Computed values

Formula & Space group & System & Method & Result \\
\hline
hexagonal CdHf$_3$C$_2$ & P6$_3$/mmc, #194 & (11$\bar{2}$0) in-plane biaxial strain of +0.8% & PBEsol & density of states within about 0.4 eV of the Fermi level 0.392 states/eV per atom; energy relative to the unstrained cell 1.845 meV/atom; mean in-plane stress, positive in tension 2.413 GPa \\
tetragonal TiZr$_3$Ba$_4$O$_{12}$ & P4/mmm, #123 & at 6 gigapascals & r²SCAN & calculated smallest direct gap 2.499 eV \\
monoclinic AlCuRu$_2$ & P2/m, #10 & - & r²SCAN & mean distance from the Ru site to its 12 nearest neighbours 2.660 Å \\
LiMgPdSn-type CoFeCrGe & - & (001) in-plane biaxial strain of -1.6% & r2SCAN+rVV10 & volume 11.2 Å³/atom \\
rhombohedral SnAl$_2$BaO$_6$ & R$\bar{3}$, #148 & using the BaAl$_2$PbO$_6$ cell parameters & HSE06 & electron effective mass 0.43 m_e \\
triclinic GaIn$_3$Y$_4$O$_{12}$ & P$\bar{1}$, #2 & - & r²SCAN & calculated smallest direct gap 3.529 eV \\
orthorhombic In$_2$FeYb & Cmcm, #63 & - & HSEsol & calculated band gap 0.00 eV \\
Co5Al & P4/mmm & - & LDA (VWN) & density of states within about 0.2 eV of the Fermi level 1.278 states/eV per atom; spin polarisation near the Fermi level -72.72 %; largest spin moment on one atom 1.742 μB \\
cubic BiBaN$_3$ & Pm$\bar{3}$m, #221 & - & LAK & density of states within about 0.2 eV of the Fermi level 1.154 states/eV per atom \\
ReSnTeS2Se & Cm & -1.5% biaxial strain in the (010) plane & r²SCAN & volume 24.2 Å³/atom \\
RhCu3 & I4/mmm & +1.2% shear strain between [100] and [001] & PBEsol & density of states within about 0.2 eV of the Fermi level 0.702 states/eV per atom; mean Fermi velocity 2.200 10⁵ m/s; energy relative to the unstrained cell 0.555 meV/atom; shear stress 1.179 GPa \\
trigonal CdMgTe$_2$ & P$\bar{3}$m1, #164 & - & MACE-MPA-0 (machine-learned potential) & bulk modulus 49 GPa \\